First-principles data

When DyNiP [No. 194] is calculated with r²SCAN (remark: metallic, and in good metals electrons carry most of the heat), the Pugh's ratio B/G is 1.97, the longitudinal speed of sound is 5.21 km s⁻¹, the shear sound velocity is 2.86 km s⁻¹, the Debye velocity is 3.19 km s⁻¹, the θD is 372 K and the minimal lattice thermal conductivity (k_min) is 0.93 W/m-K. We ran r²SCAN on HfCr6P4 [No. 187] (remark: metallic, and in good metals electrons carry most of the heat) and found that its Pugh's ratio B/G is 1.26, its longitudinal speed of sound is 6.31 km s⁻¹, its shear sound velocity is 3.92 km s⁻¹, its Debye velocity is 4.32 km s⁻¹, its θD is 543 K and its minimal lattice thermal conductivity (k_min) is 1.4 W/m-K. We ran r²SCAN on Rh2IrPt2 [No. 71] (remark: metallic, and in good metals electrons carry most of the heat) and found that its Pugh's ratio B/G is 2.11, its longitudinal speed of sound is 5.17 km s⁻¹, its shear sound velocity is 2.78 km s⁻¹, its Debye velocity is 3.11 km s⁻¹, its θD is 380 K and its minimal lattice thermal conductivity (k_min) is 1.0 W/m-K. When SrTa3Se6 [P63/mcm] is calculated with r²SCAN+rVV10 (remark: metallic, and in good metals electrons carry most of the heat), the Pugh's ratio B/G is 1.64, the longitudinal speed of sound is 3.85 km s⁻¹, the shear sound velocity is 2.23 km s⁻¹, the Debye velocity is 2.48 km s⁻¹, the θD is 254 K and the minimal lattice thermal conductivity (k_min) is 0.55 W/m-K. We ran r²SCAN on CrTi2Se4 [No. 12] (remark: metallic, and in good metals electrons carry most of the heat) and found that its Pugh's ratio B/G is 1.61, its longitudinal speed of sound is 4.73 km s⁻¹, its shear sound velocity is 2.76 km s⁻¹, its Debye velocity is 3.06 km s⁻¹, its θD is 334 K and its minimal lattice thermal conductivity (k_min) is 0.77 W/m-K. When VOF3 [Cm] is calculated with r²SCAN+rVV10, the Pugh's ratio B/G is 1.04, the longitudinal speed of sound is 3.91 km s⁻¹, the shear sound velocity is 2.54 km s⁻¹, the Debye velocity is 2.78 km s⁻¹, the θD is 361 K and the minimal lattice thermal conductivity (k_min) is 0.95 W/m-K. When SrNiPt2Ga4 [No. 166] is calculated with r²SCAN (remark: metallic, and in good metals electrons carry most of the heat), the Pugh's ratio B/G is 2.75, the longitudinal speed of sound is 3.71 km s⁻¹, the shear sound velocity is 1.84 km s⁻¹, the Debye velocity is 2.06 km s⁻¹, the θD is 234 K and the minimal lattice thermal conductivity (k_min) is 0.60 W/m-K. We ran r²SCAN on green phase BaDy2CuO5 and found that its Pugh's ratio B/G is 1.87, its longitudinal speed of sound is 5.33 km s⁻¹, its shear sound velocity is 2.98 km s⁻¹, its Debye velocity is 3.32 km s⁻¹, its θD is 414 K and its minimal lattice thermal conductivity (k_min) is 1.1 W/m-K. When Sr2Ag2Ge [No. 15] is calculated with r²SCAN (remark: metallic, and in good metals electrons carry most of the heat), the Pugh's ratio B/G is 2.50, the longitudinal speed of sound is 3.45 km s⁻¹, the shear sound velocity is 1.76 km s⁻¹, the Debye velocity is 1.98 km s⁻¹, the θD is 199 K and the minimal lattice thermal conductivity (k_min) is 0.45 W/m-K. We ran r²SCAN on Nb4GaB [No. 124] (remark: metallic, and in good metals electrons carry most of the heat) and found that its Pugh's ratio B/G is 1.67, its longitudinal speed of sound is 6.60 km s⁻¹, its shear sound velocity is 3.80 km s⁻¹, its Debye velocity is 4.22 km s⁻¹, its θD is 506 K and its minimal lattice thermal conductivity (k_min) is 1.3 W/m-K. When LiGdO2 [No. 62] is calculated with r²SCAN, the Pugh's ratio B/G is 2.09, the longitudinal speed of sound is 5.56 km s⁻¹, the shear sound velocity is 3.00 km s⁻¹, the Debye velocity is 3.35 km s⁻¹, the θD is 426 K and the minimal lattice thermal conductivity (k_min) is 1.2 W/m-K. When TlSrVS4 [No. 11] is calculated with r²SCAN+rVV10, the Pugh's ratio B/G is 2.68, the longitudinal speed of sound is 2.96 km s⁻¹, the shear sound velocity is 1.48 km s⁻¹, the Debye velocity is 1.66 km s⁻¹, the θD is 167 K and the minimal lattice thermal conductivity (k_min) is 0.38 W/m-K. When CrPd2Au6 [C2/m] is calculated with r²SCAN (remark: metallic, and in good metals electrons carry most of the heat), the Pugh's ratio B/G is 4.31, the longitudinal speed of sound is 3.54 km s⁻¹, the shear sound velocity is 1.49 km s⁻¹, the Debye velocity is 1.69 km s⁻¹, the θD is 197 K and the minimal lattice thermal conductivity (k_min) is 0.56 W/m-K. When Ca3PdPt6B2 [No. 166] is calculated with r²SCAN (remark: metallic, and in good metals electrons carry most of the heat), the Pugh's ratio B/G is 2.22, the longitudinal speed of sound is 4.45 km s⁻¹, the shear sound velocity is 2.36 km s⁻¹, the Debye velocity is 2.64 km s⁻¹, the θD is 308 K and the minimal lattice thermal conductivity (k_min) is 0.79 W/m-K. We ran r²SCAN on Sr2Ni3 [No. 64] (remark: metallic, and in good metals electrons carry most of the heat) and found that its Pugh's ratio B/G is 2.29, its longitudinal speed of sound is 4.05 km s⁻¹, its shear sound velocity is 2.13 km s⁻¹, its Debye velocity is 2.38 km s⁻¹, its θD is 261 K and its minimal lattice thermal conductivity (k_min) is 0.63 W/m-K. When SrNiRh2Ga4 [No. 166] is calculated with r²SCAN (remark: metallic, and in good metals electrons carry most of the heat), the Pugh's ratio B/G is 2.26, the longitudinal speed of sound is 4.39 km s⁻¹, the shear sound velocity is 2.32 km s⁻¹, the Debye velocity is 2.59 km s⁻¹, the θD is 298 K and the minimal lattice thermal conductivity (k_min) is 0.75 W/m-K. We ran r²SCAN on SrRhGeN [No. 129] (remark: metallic, and in good metals electrons carry most of the heat) and found that its Pugh's ratio B/G is 2.06, its longitudinal speed of sound is 5.21 km s⁻¹, its shear sound velocity is 2.83 km s⁻¹, its Debye velocity is 3.15 km s⁻¹, its θD is 360 K and its minimal lattice thermal conductivity (k_min) is 0.89 W/m-K. We ran r²SCAN on BaIrAl9 [No. 194] (remark: metallic, and in good metals electrons carry most of the heat) and found that its Pugh's ratio B/G is 2.02, its longitudinal speed of sound is 5.39 km s⁻¹, its shear sound velocity is 2.94 km s⁻¹, its Debye velocity is 3.28 km s⁻¹, its θD is 366 K and its minimal lattice thermal conductivity (k_min) is 0.88 W/m-K. When Fe2Rh5Pt [No. 139] is calculated with r²SCAN (remark: metallic, and in good metals electrons carry most of the heat), the Pugh's ratio B/G is 1.96, the longitudinal speed of sound is 5.78 km s⁻¹, the shear sound velocity is 3.18 km s⁻¹, the Debye velocity is 3.55 km s⁻¹, the θD is 442 K and the minimal lattice thermal conductivity (k_min) is 1.2 W/m-K. We ran r²SCAN on YIr6Si4 [No. 187] (remark: metallic, and in good metals electrons carry most of the heat) and found that its Pugh's ratio B/G is 2.24, its longitudinal speed of sound is 5.45 km s⁻¹, its shear sound velocity is 2.89 km s⁻¹, its Debye velocity is 3.23 km s⁻¹, its θD is 392 K and its minimal lattice thermal conductivity (k_min) is 1.0 W/m-K. When Nb2Mn4Si5 [No. 72] is calculated with r²SCAN (remark: metallic, and in good metals electrons carry most of the heat), the Pugh's ratio B/G is 1.51, the longitudinal speed of sound is 6.85 km s⁻¹, the shear sound velocity is 4.07 km s⁻¹, the Debye velocity is 4.50 km s⁻¹, the θD is 567 K and the minimal lattice thermal conductivity (k_min) is 1.5 W/m-K. When Sc2SnTe4 [No. 12] is calculated with r²SCAN+rVV10, the Pugh's ratio B/G is 1.87, the longitudinal speed of sound is 3.55 km s⁻¹, the shear sound velocity is 1.98 km s⁻¹, the Debye velocity is 2.21 km s⁻¹, the θD is 207 K and the minimal lattice thermal conductivity (k_min) is 0.42 W/m-K. We ran r²SCAN on GaCrRhO6 [No. 102] and found that its Pugh's ratio B/G is 2.33, its longitudinal speed of sound is 7.82 km s⁻¹, its shear sound velocity is 4.08 km s⁻¹, its Debye velocity is 4.57 km s⁻¹, its θD is 633 K and its minimal lattice thermal conductivity (k_min) is 1.9 W/m-K. We ran r²SCAN on Sr2PtIrO6 [No. 12] and found that its Pugh's ratio B/G is 2.93, its longitudinal speed of sound is 4.88 km s⁻¹, its shear sound velocity is 2.36 km s⁻¹, its Debye velocity is 2.66 km s⁻¹, its θD is 331 K and its minimal lattice thermal conductivity (k_min) is 0.94 W/m-K.